Calculated properties

compound & system & method & remark & mixing energy relative to isostructural NbSSe and NbSTe sheets [meV atom⁻¹] \\
\hline
Nb3S3TeSe2 & sheet & DFT (PBE) & doubtful: it includes the strain energy of another functional's geometry & -2.113 \\